First-principles data

HSE06 on r2SCAN geometries gives an O atom (bonded to 1 Ga and 3 Zn; 2.49 Å from the defect) (the lower in coupling of 2 such) at an O vacancy holding one H (charge +1; as H on metal; the missing O was bonded to 5 Zn; nearest metals Zn at 1.9 Å, Zn at 2.3 Å, Zn at 2.3 Å, Zn at 2.4 Å and Zn at 2.7 Å) in amorphous Ga-Zn oxide (Ga:Zn = 1:5) (remark: such values missed their lab check; a learned potential made the glass) a quadrupole coupling C_Q of ¹⁷O of -3.76 MHz. HSE06 on r2SCAN geometries predicts that an O atom (bonded to 4 In; to 3 In and 1 Zn without the defect; 4.00 Å from the defect) at an O vacancy (charge +2; the missing O was bonded to 2 In and 2 Zn; nearest metals In at 2.1 Å, Zn at 2.4 Å, In at 2.6 Å, Zn at 2.8 Å and Zn at 2.8 Å) in amorphous In-Ga-Zn oxide (In:Ga:Zn = 5:1:3) (remark: such values missed their lab check; a learned potential made the glass; includes a lasting rearrangement of the glass; the sign means little, as η is near 1) has a quadrupole coupling C_Q of ¹⁷O of 2.69 MHz. LAK on r2SCAN geometries predicts that an O atom (of a hydroxyl; neighbours Ga at 1.91 Å (which has 4 O), Ga at 1.94 Å (5 O); H at 0.970 Å; 0.97 Å from the defect) at interstitial H (charge +1; as a hydroxyl; nearest metals Ga at 2.4 Å, Ga at 2.5 Å, Ga at 2.9 Å, Ga at 3.0 Å and Ga at 3.0 Å) in amorphous Ga-Zn mixed oxide with a molar Ga-to-Zn ratio of 5:1 (remark: such values missed their lab check; a learned potential made the glass) has a quadrupole coupling C_Q of ¹⁷O of 7.97 MHz and a field-gradient asymmetry η of 0.73. LAK on r2SCAN geometries gives an O atom (bonded to 2 Ga and 1 Zn at 1.82 to 1.91 Å) in amorphous Ga-Zn mixed oxide with a molar Ga-to-Zn ratio of 1:1 (defect-free, quenched sample 5) (remark: such values missed their lab check; a learned potential made the glass) a quadrupole coupling C_Q of ¹⁷O of 4.70 MHz. HSE06 on r2SCAN geometries gives an O atom (bonded to 2 Ga and 1 Zn; 3.99 Å from the defect) at an O vacancy with one H 3.5 Å away (charge -1; as H on metal; the missing O was bonded to 2 Ga and 1 Zn; the metals nearest to the vacant site are Ga at 1.3 Å, Ga at 1.8 Å, Zn at 2.1 Å, Ga at 3.2 Å and Ga at 3.5 Å) in amorphous Ga-Zn mixed oxide with a molar Ga-to-Zn ratio of 2:1 (remark: such values missed their lab check; a learned potential made the glass; metals trap two of the electrons) a quadrupole coupling C_Q of ¹⁷O of 5.14 MHz. HSE06 on r2SCAN geometries gives an O atom (bonded to 2 In and 2 Zn; 3.16 Å from the defect) at interstitial H (charge +1; as a hydroxyl; nearest metals Zn at 2.5 Å, In at 2.5 Å, In at 2.8 Å, In at 2.9 Å and Ga at 2.9 Å) in amorphous multicomponent oxide with In, Ga and Zn cations in a mole ratio of 3:1:2 (remark: such values missed their lab check; a learned potential made the glass) a quadrupole coupling C_Q of ¹⁷O of -3.11 MHz. HSE06 on r2SCAN geometries predicts that an O atom (bonded to 3 Ga and 1 Zn; 3.46 Å from the defect) at interstitial H (charge -1; as a hydroxyl; nearest metals Ga at 2.4 Å, In at 2.4 Å, Ga at 2.5 Å, Zn at 2.6 Å and Ga at 2.7 Å) in amorphous multicomponent oxide with In, Ga and Zn cations in a mole ratio of 1:4:1 (remark: such values missed their lab check; a learned potential made the glass; metals trap two of the electrons, and in HSE06 such forms are almost never as stable as charge +1) has a quadrupole coupling C_Q of ¹⁷O of -3.62 MHz. LAK on r2SCAN geometries predicts that an O atom (bonded to 4 In at 2.14 to 2.30 Å) in amorphous multicomponent oxide with In, Ga and Zn cations in a mole ratio of 2:1:3 (defect-free, quenched sample 4) (remark: such values missed their lab check; a learned potential made the glass) has a quadrupole coupling C_Q of ¹⁷O of 2.17 MHz.